We ran ωB97M-V/SMD//B3LYP-D4 on the second intermediate in the aqueous cleavage of the Si-N bond of Si(NHSiH3)(NH2)2-NH2 (a cluster model of silicon nitride) by HF with HCl (3 further explicit waters, etchant at 1 mol/L, its parts already together, associative path; at this point: adduct) and found that its Si-N Wiberg bond order (bond to the leaving group) is 0.88, its intrinsic atomic orbital charge on the central Si is 1.74 e, its intrinsic atomic orbital charge on the leaving N is -1.03 e and its Si-O Wiberg bond order (new bond) is 0.43.
We ran ωB97M-V/SMD//B3LYP-D4 on the first transition state in the aqueous cleavage of the Si-N bond of Si(NH2)2(OH)-NH2 (a cluster model of silicon nitride) by two HF (3 further explicit waters, etchant at 1 mol/L, its parts already together, associative path; at this point: Si-F forms) and found that its Si-N Wiberg bond order (bond to the leaving group) is 0.55, its intrinsic atomic orbital charge on the central Si is 1.82 e, its intrinsic atomic orbital charge on the leaving N is -0.79 e and its Si-F Wiberg bond order (forming bond) is 0.10.
When the second transition state in the aqueous cleavage of the Si-N bond of Si(OSiH3)(NH2)2-NHSiH3 (a cluster model of silicon oxynitride) by HO2⁻ (keeping its O-O bond) (3 further explicit waters, etchant at 1 mol/L, associative path; at this point: H transfer) is calculated with ωB97M-V/SMD//B3LYP-D4, the Si-N Wiberg bond order (bond to the leaving group) is 0.47, the intrinsic atomic orbital charge on the central Si is 1.72 e and the intrinsic atomic orbital charge on the leaving N is -1.07 e.
When the first intermediate of the wet-etch step in which aqueous HF breaks the Si-N bond of the silicon nitride cluster Si(NH2)3-NH2 (2 further explicit waters, etchant at 1 mol/L, associative path; at this point: adduct) is calculated with ωB97M-V/SMD//B3LYP-D4, the Si-N Wiberg bond order (bond to the leaving group) is 0.73, the intrinsic atomic orbital charge on the central Si is 1.78 e, the intrinsic atomic orbital charge on the leaving N is -1.01 e and the Si-F Wiberg bond order (new bond) is 0.49.